DFT results

When Mo(OH)Cl₄(ads) on β-Mo₂N(001) (Mo/N-term.) is calculated with rev-vdW-DF2 (remark: this method missed its lab check), the energy of formation from Mo(s), HCl(g), H₂O(g) and H₂(g) is -7.10 eV.

We ran DD-PBE0 on H_O in a-InZnO (In:Zn = 1:5) (average over sites, Fermi energy at the conduction band bottom, with respect to ½O₂ and ½H₂) (remark: a learned potential made the glass; not checked against measurements; some of its traps are shallow in r2SCAN, and may ionise in a larger cell) and found that its defect formation energy, q = -1 is 4.20 eV.

When Al(N(CH3)2)2Cp adsorbed on Al-terminated Al3Ti(110) is calculated with optB88-vdW//rev-vdW-DF2 (remark: the same calculation in rev-vdW-DF2 missed its lab check), the energy of formation from gaseous Al(N(CH₃)₂)2Cp is -2.73 eV and the energy of formation from Al(s), CH₄(g), NH₃(g) and H₂(g) is 6.19 eV.

We ran RPBE//rev-vdW-DF2 on cyclo[CH₂CHCHCHCHCH]* on Ru(10-15) (remark: the same calculation in rev-vdW-DF2 missed its lab check) and found that its formation energy ΔE_f with respect to gaseous CH₄ and H₂ is 5.87 eV.

When MoBr2 adsorbed on Si-terminated Mo3Si(110) is calculated with r2SCAN+rVV10//rev-vdW-DF2 (remark: the same calculation in rev-vdW-DF2 missed its lab check), the E_form (ref. Mo(s), HBr(g), H₂(g)) is -2.55 eV.

We ran optB88-vdW//rev-vdW-DF2 on CCHCCHC adsorbed on the Rh (111) facet (remark: the same calculation in rev-vdW-DF2 missed its lab check) and found that its formation energy ΔE_f with respect to gaseous CH₄ and H₂ is 6.02 eV.

When the ScHBr₂ adsorbate on the Al/Sc-terminated Al₃Sc(111) facet is calculated with rev-vdW-DF2 (remark: this method missed its lab check), the E_form (ref. Sc(s), HBr(g), H₂(g)) is -5.41 eV.

We ran RPBE//rev-vdW-DF2 on CH₂ adsorbed on Ir(111) already carrying 3.9 C adatoms per square nanometre (A = 1.03 nm²) (remark: the same calculation in rev-vdW-DF2 missed its lab check on clean surfaces; an adsorbed state may be short-lived; the search may have missed a lower arrangement of the layer) and found that its formation energy ΔE_f with respect to gaseous CH₄ and H₂ is 1.41 eV and its coverage-induced change in adsorption energy from the clean surface (positive if weaker) is 0.29 eV.